Computed values

Q: What does PBEsol+DMFT give for Cr2N5Nb2Ta (Imm2, #44) (pressure: 10 GPa)?
A: The largest long-lived d-shell local moment in the paramagnetic state is 2.397 μ_B and the instantaneous d-shell moment (maximum over sites) is 2.790 μ_B.

Task: estimate the PBEsol+DMFT result for ZrCoGe2 (P4/nmm).
Answer: largest long-lived d-shell local moment in the paramagnetic state 0.177 μ_B, instantaneous d-shell moment (maximum over sites) 1.415 μ_B and ratio of the quasiparticle effective mass to the band mass 1.226

Q: What does PBEsol+DMFT give for Co3Ag2Cu (C2/m)?
A: The largest long-lived d-shell local moment in the paramagnetic state is 1.205 μ_B, the instantaneous d-shell moment (maximum over sites) is 1.731 μ_B and the ratio of the quasiparticle effective mass to the band mass is 3.502.

Task: estimate the PBEsol+DMFT result for Sr2Ni2As2N (C2/m).
Answer: largest long-lived d-shell local moment in the paramagnetic state 0.104 μ_B, instantaneous d-shell moment (maximum over sites) 1.083 μ_B and ratio of the quasiparticle effective mass to the band mass 1.242

Task: estimate the PBEsol+DMFT result for Co4GeSi (P4/mmm).
Answer: largest long-lived d-shell local moment in the paramagnetic state 0.332 μ_B, instantaneous d-shell moment (maximum over sites) 1.416 μ_B and ratio of the quasiparticle effective mass to the band mass 1.637

Task: estimate the PBEsol+DMFT result for C2MgNi (P4/nmm, #129).
Answer: largest long-lived d-shell local moment in the paramagnetic state 0.025 μ_B, instantaneous d-shell moment (maximum over sites) 1.003 μ_B and ratio of the quasiparticle effective mass to the band mass 1.182

Q: What does PBEsol+DMFT give for In3Mn2 (P4/m, #83) (remark: not the ground state)?
A: The largest long-lived d-shell local moment in the paramagnetic state is 3.640 μ_B and the instantaneous d-shell moment (maximum over sites) is 3.755 μ_B.

Task: estimate the PBEsol+DMFT result for W2Mo2SeTe7 (Cm) (-1% biaxial strain in the (100) plane).
Answer: largest long-lived d-shell local moment in the paramagnetic state 0.071 μ_B and instantaneous d-shell moment (maximum over sites) 1.774 μ_B

Q: What does PBEsol+DMFT give for Pt5Co2Sn (I4/mmm)?
A: The largest long-lived d-shell local moment in the paramagnetic state is 1.582 μ_B, the instantaneous d-shell moment (maximum over sites) is 1.899 μ_B and the ratio of the quasiparticle effective mass to the band mass is 3.752.

Task: estimate the PBEsol+DMFT result for vanadium(III) oxyfluoride (VOF) (P41212, #92).
Answer: largest long-lived d-shell local moment in the paramagnetic state 1.974 μ_B and instantaneous d-shell moment (maximum over sites) 2.151 μ_B

Task: estimate the PBEsol+DMFT result for CrO6Sr2Ta (P4/mcc, #124) (remark: not the ground state).
Answer: largest long-lived d-shell local moment in the paramagnetic state 2.892 μ_B and instantaneous d-shell moment (maximum over sites) 3.042 μ_B

Q: What does PBEsol+DMFT give for RuSiTi (P-62m, #189)?
A: The largest long-lived d-shell local moment in the paramagnetic state is 0.093 μ_B, the instantaneous d-shell moment (maximum over sites) is 1.578 μ_B and the ratio of the quasiparticle effective mass to the band mass is 1.153.

Q: What does PBEsol+DMFT give for CoHfScZn (P4mm, #99)?
A: The largest long-lived d-shell local moment in the paramagnetic state is 0.387 μ_B, the instantaneous d-shell moment (maximum over sites) is 1.466 μ_B and the ratio of the quasiparticle effective mass to the band mass is 1.325.

Q: What does PBEsol+DMFT give for PtCo5 (P-62m)?
A: The largest long-lived d-shell local moment in the paramagnetic state is 0.847 μ_B, the instantaneous d-shell moment (maximum over sites) is 1.651 μ_B and the ratio of the quasiparticle effective mass to the band mass is 2.180.

Task: estimate the PBEsol+DMFT result for Fe2Ni3Pt (P4/mmm, #123) ((001) in-plane biaxial strain of -2.4%, no out-of-plane cell relaxation).
Answer: largest long-lived d-shell local moment in the paramagnetic state 2.128 μ_B and instantaneous d-shell moment (maximum over sites) 2.534 μ_B

Q: What does PBEsol+DMFT give for Co4Ga2LaY2 (C2/m, #12)?
A: The largest long-lived d-shell local moment in the paramagnetic state is 0.444 μ_B, the instantaneous d-shell moment (maximum over sites) is 1.504 μ_B and the ratio of the quasiparticle effective mass to the band mass is 1.550.

Q: What does PBEsol+DMFT give for Co3Mn5Nb3Zn (P3m1, #156)?
A: The largest long-lived d-shell local moment in the paramagnetic state is 0.768 μ_B, the instantaneous d-shell moment (maximum over sites) is 2.160 μ_B and the ratio of the quasiparticle effective mass to the band mass is 1.565.

Task: estimate the PBEsol+DMFT result for paramontroseite vanadium dioxide (+1% axial strain in the [001] direction).
Answer: largest long-lived d-shell local moment in the paramagnetic state 0.699 μ_B, instantaneous d-shell moment (maximum over sites) 1.586 μ_B and ratio of the quasiparticle effective mass to the band mass 2.097

Q: What does PBEsol+DMFT give for BeFe2Si (P4/mmm, #123)?
A: The largest long-lived d-shell local moment in the paramagnetic state is 0.358 μ_B, the instantaneous d-shell moment (maximum over sites) is 1.646 μ_B and the ratio of the quasiparticle effective mass to the band mass is 1.514.

Task: estimate the PBEsol+DMFT result for Ba3SrFe2O9 (P-3m1).
Answer: largest long-lived d-shell local moment in the paramagnetic state 2.880 μ_B and instantaneous d-shell moment (maximum over sites) 3.145 μ_B

Task: estimate the PBEsol+DMFT result for HfSiTi (P4/nmm, #129).
Answer: largest long-lived d-shell local moment in the paramagnetic state 0.182 μ_B, instantaneous d-shell moment (maximum over sites) 1.633 μ_B and ratio of the quasiparticle effective mass to the band mass 1.129

Q: What does PBEsol+DMFT give for dicobalt germanide (Co2Ge) (Pnma, #62) (-0.8% axial strain in the [010] direction)?
A: The largest long-lived d-shell local moment in the paramagnetic state is 0.332 μ_B, the instantaneous d-shell moment (maximum over sites) is 1.432 μ_B and the ratio of the quasiparticle effective mass to the band mass is 1.634.

Q: What does PBEsol+DMFT give for C5TaTi4 (I4/m, #87) (cell parameters taken from Zr4TaC5)?
A: The largest long-lived d-shell local moment in the paramagnetic state is 0.061 μ_B, the instantaneous d-shell moment (maximum over sites) is 1.484 μ_B and the ratio of the quasiparticle effective mass to the band mass is 1.070.

Task: estimate the PBEsol+DMFT result for Ag3AlCuTi (Amm2, #38).
Answer: largest long-lived d-shell local moment in the paramagnetic state 0.290 μ_B, instantaneous d-shell moment (maximum over sites) 1.706 μ_B and ratio of the quasiparticle effective mass to the band mass 1.254

Q: What does PBEsol+DMFT give for FeMgMnV (P42/mmc, #131)?
A: The largest long-lived d-shell local moment in the paramagnetic state is 2.785 μ_B and the instantaneous d-shell moment (maximum over sites) is 3.133 μ_B.

Task: estimate the PBEsol+DMFT result for C2Cr3HfN2 (C2/m, #12).
Answer: largest long-lived d-shell local moment in the paramagnetic state 0.491 μ_B, instantaneous d-shell moment (maximum over sites) 1.957 μ_B and ratio of the quasiparticle effective mass to the band mass 1.550

Task: estimate the PBEsol+DMFT result for Fe3MnSi4 (R3, #146).
Answer: largest long-lived d-shell local moment in the paramagnetic state 1.041 μ_B, instantaneous d-shell moment (maximum over sites) 2.124 μ_B and ratio of the quasiparticle effective mass to the band mass 1.791

Q: What does PBEsol+DMFT give for inverse Heusler CoGeMn2 (F-43m, #216) (+2.4% axial strain in the [110] direction)?
A: The largest long-lived d-shell local moment in the paramagnetic state is 2.800 μ_B and the instantaneous d-shell moment (maximum over sites) is 3.119 μ_B.

Task: estimate the PBEsol+DMFT result for Al4Co5Fe (P4/mmm, #123) (pressure: 5 GPa).
Answer: largest long-lived d-shell local moment in the paramagnetic state 2.483 μ_B and instantaneous d-shell moment (maximum over sites) 2.719 μ_B

Q: What does PBEsol+DMFT give for Cs2AgRhCl6 (Fm-3m)?
A: The largest long-lived d-shell local moment in the paramagnetic state is 0.000 μ_B and the instantaneous d-shell moment (maximum over sites) is 1.097 μ_B.

Task: estimate the PBEsol+DMFT result for CoIn3Pd4 (P2/m, #10) ((001)-plane biaxial strain: +1.6%).
Answer: largest long-lived d-shell local moment in the paramagnetic state 1.444 μ_B, instantaneous d-shell moment (maximum over sites) 1.762 μ_B and ratio of the quasiparticle effective mass to the band mass 4.769

Task: estimate the PBEsol+DMFT result for FeIrNiV (Pmmm, #47) ((001)-plane biaxial strain: -0.5%).
Answer: largest long-lived d-shell local moment in the paramagnetic state 0.939 μ_B, instantaneous d-shell moment (maximum over sites) 2.000 μ_B and ratio of the quasiparticle effective mass to the band mass 1.912